{"formula": "Cr2Co5Ni", "sg": "I4/mmm", "xc": "r²SCAN", "volume [Å³/atom]": 11.4}
{"formula": "Fe2Ni9Pb", "sg": "P4/mmm", "xc": "GGA-PBEsol", "net magnetic moment [μB/atom]": 0.85}